DFT results

Formula	Symmetry	Case	Method	Calculated smallest direct gap [eV]	experiment
InAl2P2As(11-20)	P3m1	4.0 Å thick film	HSE06@PBE	2.830	-
Hf2TiSnS8	P2/m	sheet, 1 layer	HSE06	1.524	-
CsYHgSe3(110)	Cmcm	8.1 Å thick film	r2SCAN	2.612	bulk CsYHgSe3 (orthorhombic, Cmcm): band gap = 2.54 eV (single crystal, (001) face, measured on (001) crystal face)
3R-MoS2	R3m	-	PBEsol	1.786	-